Simulation summary

| compound | case | functional | remark | quadrupole coupling C_Q of ¹⁷O [MHz] | field-gradient asymmetry η |
|---|---|---|---|---|---|
| underdense amorphous InGaZnO4 of density 5.53 g/cm³ | O atom (bonded to 1 In, 2 Ga and 1 Zn at 1.87 to 2.22 Å), quenched structure 1, no defects | DFT-r2SCAN | such values missed their lab check; a learned potential made the glass | -2.66 | 0.86 |